DFT results

With DFT (r2SCAN), we obtain for a Si–Si defect pair (Si_In–Si_In) in bixbyite In2O3 (space group No. 206) (charge +2, C1 symmetry, local vibrational mode: the 6th highest of 8 found about its light atoms) (remark: its lab check passed, but had no case like this; further local modes may be missing) a harmonic wavenumber of 743 cm⁻¹, a harmonic vibrational frequency ω after ²⁸Si-to-³⁰Si isotopic substitution of the defect's two Si atoms of 732 cm⁻¹ and a harmonic LVM frequency with one ¹⁶O located 1.70 Å from the defect Si replaced by ¹⁸O of 734 cm⁻¹.
With r2SCAN+rVV10, we obtain for the band of the antisymmetric Si-C stretch of CH3 bonded to Si (mixed with the rock of CH3 bonded to Si; 2 modes per cell) at the reacting site after the step SiHMe3 → SiMe3* + H* on pristine Ir(111) slab (in-plane cell area of 1.0 nm²) (remark: such values missed their lab check in r2SCAN+rVV10; the product may have lower forms) an ω_harm (intensity-weighted mean) of 669 cm⁻¹ and a vibrational wavenumber in the harmonic approximation with hydrogen exchanged for deuterium of 527 cm⁻¹.
With PBEsol at r2SCAN's lattice, we obtain for a C–Mg defect pair (C_Al–Mg_Al) in α-Al2O3 (space group No. 167) (charge +3, C1 symmetry, local vibrational mode: the 2nd highest of 3) (remark: its lab check passed, but had no case like this; the ground state's spin is unsure) a harmonic wavenumber of 1346 cm⁻¹.
With r2SCAN+rVV10, we obtain for the band of the Si-O stretch of OH bonded to Hf and Si (one mode per cell) at the reacting site before the step O-H* + O-HfI3* → (O)2HfI2* + HI (earlier: HfI4 binds at O-H and loses I as HI) on OH-terminated amorphous SiO2 (4.1 OH nm⁻²) (in-plane cell area of 1.5 nm²) (remark: such values missed their lab check in r2SCAN+rVV10; one small patch, and a learned potential made the glass) a harmonic wavenumber of 865 cm⁻¹.
With DFT-PBEsol, we obtain for the band of the rock of NH2 bonded to two Hf (2 modes per cell) at the reacting site after the step N-H* + HfCl4 → N-HfCl3* + HCl on amine-functionalized monoclinic HfO2(001) (3.8 bridging NH2 per nm², 3.8 bridging OH per nm²) (in-plane cell area of 1.1 nm²) (remark: such values missed their lab check in r2SCAN+rVV10; the product may have lower forms; less sure, as it couples to atoms that were held) an ω_harm (intensity-weighted mean) of 561 cm⁻¹.
With r2SCAN+rVV10, we obtain for the band of the Si-H stretch of SiH bonded to three Si (one mode per cell) at the reacting site after the step SnH4(g) → SnH3* + H* (at neighbouring atoms of two dimers in one row (bare Si and bare Ge)) on clean Si(001)-2×1 (2.4 nm² cell) (remark: the product may have lower forms) a harmonic wavenumber of 2166 cm⁻¹, a 0→1 transition wavenumber (Morse oscillator estimate) of 2085 cm⁻¹ and a vibrational wavenumber in the harmonic approximation with hydrogen exchanged for deuterium of 1558 cm⁻¹.
With DFT-PBEsol, we obtain for the band of the antisymmetric Si-Cl stretch of Cl bonded to Si (mixed with the bend of GeH bonded to three Ge; 2 modes per cell) at the reacting site after the step SiH2Cl2(g) → SiHCl2* + H* (at the two atoms of one dimer (bare Ge and bare Ge)) on clean, 2×1-reconstructed (001) face of germanium (in-plane cell area of 2.6 nm²) (remark: the product may have lower forms) an ω_harm (intensity-weighted mean) of 540 cm⁻¹.
Calculations on a loss peak (mostly the Si-H stretch of SiH bonded to three Ru) in the infrared difference spectrum (after less before, reacting groups only, field normal to the surface, 20 cm-1 line width) of the step SiH2* → SiH* + H* (earlier: SiH4 dissociates at its bond to H, then the fragment gives H to the face) on pristine Ru(0001) slab (in-plane cell area of 1.0 nm²) with r2SCAN+rVV10 (remark: such values missed their lab check in r2SCAN+rVV10; one H had left the Si atom beforehand, which the equation doesn't show; the product may have lower forms) yield a harmonic wavenumber of 2161 cm⁻¹.
With rev-vdW-DF2, we obtain for the band of the O-H stretch of OH bonded to Ga and In (one mode per cell) at the reacting site before the step O-H* + TiCl4 → O-TiCl3* + HCl on amorphous InGaZnO4 with 6.9 OH per nm² (1.2 nm² cell) (remark: such values missed their lab check in r2SCAN+rVV10; one small patch, and a learned potential made the glass) a harmonic wavenumber of 3644 cm⁻¹.
With HSE06 at r2SCAN's lattice, we obtain for a Ge–O defect pair (Ge_La–O_i) in A-La2O3 (charge -1, C1 but nearly Cs symmetry, local vibrational mode: the 3rd highest of 5, mostly of atoms other than the defect's O) (remark: its lab check passed, but had no case like this; the structure may be metastable in r2SCAN; the structure changed as it relaxed) a harmonic wavenumber of 661 cm⁻¹.
With r2SCAN+rVV10, we obtain for the band of the skeletal bend at C bonded to O and Ru (mixed with the skeletal bend at Ru bonded to six C and N; 2 modes per cell) at the reacting site after the step Ru(dmbd)(CO)3 → Ru(dmbd)(CO)2* + CO (dmbd = 2,3-dimethylbutadiene) on NH2/NH-terminated β-Si3N4(0001) (6.0 NH2 nm⁻², 6.0 NH nm⁻²) (in-plane cell area of 1.5 nm²) (remark: such values missed their lab check in r2SCAN+rVV10; the product may have lower forms; less sure, as it couples to atoms that were held) an ω_harm (intensity-weighted mean) of 474 cm⁻¹.
With DFT-PBEsol, we obtain for the band of the antisymmetric Hf-N stretch of N bonded to two C and Hf (mixed with the rock of CH3 bonded to N; symmetric N-C stretch of CH3 bonded to N; 2 modes per cell) at the reacting site after the step O-H* + Hf(NMe2)4 → O-Hf(NMe2)3* + HNMe2 on Si0.5Ge0.5(100) with OH at each dimer's Si site and H at its Ge site, arranged on alternate sides of the dimer row (in-plane cell area of 1.2 nm²) (remark: one random arrangement of the alloy; the product may have lower forms) an ω_harm (intensity-weighted mean) of 526 cm⁻¹.
Calculations on the band of the skeletal bend at CH bonded to two C and O (mixed with the rock of CH3 bonded to C; one mode per cell) at the reacting site after the step AlMe2(OiPr) → AlMe(OiPr)* + Me* on pristine Mo(110) slab (in-plane cell area of 1.1 nm²) with r2SCAN+rVV10 (remark: such values missed their lab check in r2SCAN+rVV10; the product may have lower forms) yield a harmonic wavenumber of 386 cm⁻¹ and a vibrational wavenumber in the harmonic approximation with hydrogen exchanged for deuterium of 332 cm⁻¹.